DFT-r2SCAN gives diffusion of interstitial H in Cu (Fm-3m) (rate-limiting transition state for 3D diffusion, H adjacent to 3 Cu) a nearest H–Cu separation of 1.60 Å, a distance from H to the nearest ideal Cu lattice site of 1.46 Å and a jump length of H of 1.55 Å.